Simulation summary

gas-phase DI channel e⁻ + CClBr₂ → 2e⁻ + CClBr⁺ + Br | PBE0-D3(BJ)//ωB97X-D3(BJ) (remark: not checked against measurements) | thermodynamic threshold (T = 0 K): 11.28 eV
(11-20) slab in vacuum with 16 cation layers cleaved from bulk wurtzite GaN (space group P6_3mc), bare | r2SCAN+rVV10 (remark: not checked against measurements) | ⟨d_M–N⟩ for surface μ_3-N: 1.87 Å | mean Bader charge q_B of μ_3-N at the surface: -1.53 e
amorphous In-Ga oxide (In:Ga = 3:1), In atom (bonded to 6 O; 3.86 Å from the defect) at interstitial H (charge +1; as a hydroxyl; nearest metals In at 2.5 Å, In at 2.7 Å, In at 2.7 Å, In at 2.9 Å and In at 3.0 Å) | LAK on r2SCAN geometries (remark: such values missed their lab check, which had only other elements; a learned potential made the glass; includes a lasting rearrangement of the glass) | C_Q (e²qQ/h) of ¹¹⁵In: -134 MHz
gas-phase DI channel e⁻ + SiCl(OH)₃ → 2e⁻ + Si(OH)₃⁺ + Cl | B2GP-PLYP-D3(BJ)//ωB97X-D3(BJ) (remark: not checked against measurements) | thermodynamic threshold (T = 0 K): 11.68 eV
wurtzite ZnO, oxygen–zinc divacancy, in its lowest form at each charge | HSEsol (remark: not checked against measurements) | relaxation volume of the defect with charge +1, electron chemical potential at the VBM: 10.2 Å³ | relaxation volume of the defect with charge +1, electron chemical potential at the CBM: 12.6 Å³ | formation energy shift per percent of tensile biaxial (001) strain, q = +1, at E_F = E_V: -127 meV/% | strain derivative of the defect formation energy for uniaxial stress along [100] (tensile strain positive), charge state +1, E_F at the VBM, minimum over defect orientations: -45 meV/% | formation energy change per unit tensile strain under [100] uniaxial stress, highest value over orientations, q = +1, E_F at the valence band maximum: -24 meV/%
MoC in P-6m2, no. 187, vacancy-mediated ruthenium diffusion, on C's site, paired with a vacancy of C, rich limits set by the pure elements or spontaneous vacancies, ignoring other compounds | RPBE on r2SCAN geometries (remark: the same calculation in r2SCAN missed its lab check; may not be converged with the cell's size; an upper bound; diffusion in real samples may be far faster) | activation energy of diffusion with equilibrium vacancies, Mo-rich: 3.05 eV | activation energy of diffusion with equilibrium vacancies, C-rich: 3.41 eV
SrPdIn₄ in Cmcm, no. 63, r2SCAN structure, axes a < c < b | r2SCAN+SOC + Boltzmann transport with a constant mean free path (remark: not checked against measurements) | transverse orbital magnetoresistance ratio averaged over three axes for field times mean free path of 100 T nm: 4.4 % | transverse orbital magnetoresistance ratio averaged over three axes for field times mean free path of 1000 T nm: 87 % | ordinary (orbital) longitudinal magnetoresistance averaged over three axes at a field–mean-free-path product of 100 T nm: 1.4 % | ordinary (orbital) longitudinal magnetoresistance averaged over three axes at a field–mean-free-path product of 1000 T nm: 20 %
the gas-phase reaction GeH3(hmds) → GeH2 + SiMe3(NHSiMe3), hmds: bis(trimethylsilyl)amido | transition-state theory on ωB97M(2)//PBE0-D3(BJ) (remark: not checked against measurements) | decadic logarithm of k∞ in s⁻¹ at a temperature of 200 °C: -12.4 | decadic logarithm of k∞ in s⁻¹ at a temperature of 300 °C: -7.9 | decadic logarithm of k∞ in s⁻¹ at a temperature of 400 °C: -4.8
orthorhombic Pca2_1 Hf₀.₅Zr₀.₅O₂ with Gd and Ge on 12.5% and 6.25% of the cation sites and compensating V_O on 3.12% of the O sites, stress-free, one quasi-random Hf13Zr13Gd4Ge2O62 cell, single domain, axis 1 the long one and 3 along the polarization as counted from fluorite | r²SCAN (remark: not checked against measurements) | piezoelectric coefficient d33: -1.2 pm/V | piezoelectric coefficient d31: 0.2 pm/V | piezoelectric coefficient d32: -1.6 pm/V | piezoelectric coefficient d15: 4.9 pm/V | piezoelectric coefficient d24: 17.1 pm/V | d33,f of a substrate-clamped film along the c axis: -1.67 pm/V
the reaction Ru(C2H5)Cp(CO)2* → RuCp(CO)2* + C2H5* on Ru(0001) precovered with 1.3 (Cp) per nm², 1.59 nm² cell | rev-vdW-DF2 | Ru-C bond length in the transition state (breaking bond): 2.60 Å | transition-state imaginary-mode wavenumber with immobile slab atoms, sign dropped: 333 cm^-1 | net Bader charge on the adsorbate in the activated complex: -1.03 e | ZPE correction to the forward barrier: -0.11 eV
bare Mo(110), ordered monolayer of the sulfonic acid C12H26O3S (R-SO3H → RSO3* + ½ H2, R = dodecyl), 4.77 molecules per nm², 1 per cell | BEEF-vdW on rev-vdW-DF2 geometries (remark: this kind of calculation missed its lab check; such changes were mostly too negative) | coating-induced work function change: -2.90 eV
added Na atom in a-Y₂Si₂O₇, charge +1, mean over cells' lowest sites | r²SCAN (remark: a learned potential made the glass) | Q_B(Na): 0.90 e | total magnetization: 0 μB
polar orthorhombic ZrO₂ with Sn substituting for 6.25% of the cations, stress-free, one quasi-random Zr30Sn2O64 cell | r2SCAN+rVV10 | cell volume normalized per cation site: 33.90 Å³ | mean polar off-site displacement of the anion sublattice from fluorite: 0.280 Å
clean (110) surface of tungsten, reaction [C4H7O]* + Mo(NtBu)2(NMe2)2 → NMe2* + [C4H7O]Mo(NtBu)2(NMe2)* (Mo(NtBu)2(NMe2)2 = bis(tert-butylimido)bis(dimethylamido)molybdenum) at a full inhibitor layer of butanal (bound by butanal → C4H7O* + ½ H2; 4.0 per nm²), less one molecule per cell,, 1.48 nm² cell | r2SCAN+rVV10 (remark: an unconfirmed saddle; its electronic state is in doubt) | Bader charge of the reacting W atom at the transition state: 0.63 e | Bader charge of the reacting O atom at the transition state: -1.15 e | Bader charge of the reacting Mo atom at the transition state: 1.91 e | Bader charge of the reacting N atom at the transition state: -1.17 e
surface reaction CH₃CH(CH₃)NCHCNC(CH₂)CH₃* → CH₃CH(CH₂)NCHCNC(CH₂)CH₃* + H* on the Ni-terminated δ-Ni₂Si(100) surface (axes b < a < c) | RPBE//rev-vdW-DF2 (remark: not checked against measurements) | reaction energy with each species adsorbed separately: 1.05 eV
InGaZnO₄ (amorphous), In atom (bonded to 6 O at 2.10 to 2.40 Å), defect-free, quenched sample 5 | r2SCAN with semicore states (remark: such values missed their lab check, which had only other elements; a learned potential made the glass) | C_Q (e²qQ/h) of ¹¹⁵In: -244 MHz
Sn_5 cluster on graphene, lowest flat-lying form | r2SCAN+rVV10 | shortest Sn-Sn bond length in the cluster: 2.83 Å | shortest distance to a surface C atom: 3.45 Å | Bader net charge on the supported cluster (positive = electron-deficient): 0.09 e | net spin magnetisation of the cluster by Hirshfeld partitioning: 1.9 μB | E_adh, frozen free-cluster reference (positive = bound): 0.76 eV
SrNiGe₂ in Cmcm, no. 63, r2SCAN structure, axes c < a < b | HSE06 + Boltzmann transport with a constant relaxation time (remark: the same calculation in r2SCAN missed its lab check on Hall coefficients for a constant mean free path; a component's sign depends on the scattering that is assumed; so anisotropic that a polycrystal's value can lie far from the mean) | ordinary Hall effect (OHE) coefficient in a weak a-axis magnetic field at 295 K (negative for electrons): 3.22 ×10⁻¹⁰ m³/C | ordinary Hall coefficient R_0 at 295 K in a weak field parallel to b (negative for electron-like carriers): 0.679 ×10⁻¹⁰ m³/C | ordinary Hall coefficient R_0 in the low-field limit (T = 295 K, H ∥ c, negative for electrons): 0.797 ×10⁻¹⁰ m³/C | orientation-averaged normal Hall coefficient at 295 K (low field, negative for n-type conduction): 1.57 ×10⁻¹⁰ m³/C
H atom transfer from adsorbed SiH₄ to the Si-terminated Mo₅Si₃(110) surface, leaving SiH₃* | optB88-vdW//rev-vdW-DF2 (remark: the same calculation in rev-vdW-DF2 missed its lab check; it probably has a faster way to split; only an estimate, as no saddle converged) | E_a from the adsorbed reactant: 0.16 eV | E_a,app (from the gas-phase reactant): -0.84 eV
monoclinic HfO₂ in P2₁/c, no. 14, tantalum-for-hafnium substitution, charge -1, spin 1, about C1 symmetry, nucleus: Hf with 7 O at 2.06 to 2.25 Å, 3.39 Å from the atom with the most spin | PBEsol on HSE06 geometries (remark: hardly checked against measurements for such a metal; the isotropic part lacks core polarization) | A_iso(¹⁷⁷Hf): 7.42 MHz | ¹⁷⁷Hf dipolar HFC A_dip (A∥ = A_iso + 2A_dip): -0.23 MHz
reaction Ti(N(CH3)2)2* → Ti(CH3NCH2)(N(CH3)2)* + H* on N/Ti-terminated TiN(100) | r2SCAN+rVV10//rev-vdW-DF2 (remark: the same calculation in rev-vdW-DF2 missed its lab check; the barrier may be too low, as DFT didn't follow the whole path) | E_a from the adsorbed reactant: 0.44 eV
alpha-Al2O3 in R-3c, Sn on Al's site, charge -1 | PBEsol | smallest eigenvalue of the on-site force-constant matrix of Sn: 10.5 eV/Å² | Sn self-force constant in the principal direction of intermediate stiffness: 19.9 eV/Å² | maximum principal value of the onsite force-constant tensor Φ_ii of the tin atom: 19.9 eV/Å²
interstitial O in amorphous In-Ga-Zn oxide (In:Ga:Zn = 4:2:3), at a site where it rests at charge 0 as a peroxide ion, with O bonded to Zn at 1.91 Å, Zn at 2.05 Å, and O bonded to In at 2.13 Å, In at 2.28 Å, In at 2.52 Å | HISS (remark: a learned potential made the glass; not checked against measurements, and a related check on crystals missed; a single hole may be bound too weakly; one site in one model) | effective two-electron correlation energy (U_eff): -1.90 eV
CoSi(100) slab with one As atom substituted at the Co site 0.9 Å below its Co/Si-terminated surface, As relaxes off the site | BEEF-vdW on rescaled rev-vdW-DF2 geometries (remark: the same calculation in rev-vdW-DF2 missed its lab check on pure metals) | solute segregation energy (zero at the corresponding site 4.3 Å deep, negative where this site is more stable): -3.97 eV
added Ru atom in a-TiO₂, charge 0, mean over cells' lowest sites | r²SCAN (remark: not checked against measurements; a learned potential made the glass) | solution energy referenced to bulk Ru: 2.09 eV | E_sol (ref. free Ru atom): -4.18 eV
one extra H2O molecule (intact or dissociated into two OH groups) in amorphous In-Ga-Zn-O (In:Ga:Zn = 3:2:1), at a site beside a void where it rests at charge 0 as two hydroxyls, with O bonded to Zn at 2.08 Å, In at 2.13 Å, In at 2.25 Å, and O bonded to In at 2.13 Å, In at 2.46 Å | r²SCAN (remark: a learned potential made the glass; not checked against measurements, and a related check on crystals missed; one site in one model) | total energy of the two-hydroxyl configuration minus that of the molecular configuration: -0.01 eV
sphalerite (ZnS), sulfur divacancy, in its lowest form at each charge | r²SCAN (remark: not checked against measurements) | lowest eigenvalue of the elastic dipole tensor in charge state 0 (positive for lattice expansion): -19.5 eV | median of the three elastic dipole tensor eigenvalues for the defect with charge 0 (positive when the crystal tends to expand): -17.4 eV | elastic dipole tensor, max. principal value (q = 0, > 0 for expansion): -9.7 eV
hydrogen-terminated Si(110) surface, reaction H* + H* → H2(g) (recombinative desorption) at two bonded surface atoms (Ge-H and Ge-H), 1.25 nm² cell | RPBE//r2SCAN+rVV10 (remark: r2SCAN+rVV10 missed its lab check on barriers; a higher saddle may lie on the way; other bonds change too; the surface rearranged as it relaxed) | activation barrier: 2.28 eV | reverse barrier from the adsorbed products: 1.21 eV
amorphous Ta₂O₅ with 4.7 OH/nm², reaction MoCl5 → MoCl4* + Cl* at a full inhibitor layer of aniline (bound by aniline + OH* → C6H6N* + H2O; 3.9 per nm²), less one molecule per cell,, 1.27 nm² cell | rev-vdW-DF2//r2SCAN+rVV10 (remark: not checked against measurements; an unconfirmed saddle; one patch of a glass that a learned potential made; the slab has a lower form) | apparent activation energy relative to the separated reactants: -0.09 eV
clean Pt(111) surface after uptake of 3.7 Cl atoms/nm², 0.80 nm² cell | r2SCAN+rVV10 (remark: r2SCAN+rVV10's magnetism here may be an artefact) | back bonds broken per computational cell: 0.0
a rearranged form of amorphous SiO2 with OH, after adsorbing 1.4 HCl per nm², 1.45 nm² cell | r2SCAN+rVV10 (remark: a rebuilt layer, which a real surface needn't reach; one patch of a glass that a learned potential made) | ΔV_vac relative to the unmodified surface, referenced to the bulk-like potential in the slab interior: 0.67 eV
single Si-for-Al substitution in the surface plane of NiAl(110) with mixed Al/Ni termination | r2SCAN+rVV10 on rescaled rev-vdW-DF2 geometries (remark: the same calculation in rev-vdW-DF2 missed its lab check on pure metals) | substitution energy of Si for Al relative to bulk Si and bulk Al: 0.10 eV | solute segregation energy (zero at the corresponding site 4.2 Å deep, negative where this site is more stable): -0.27 eV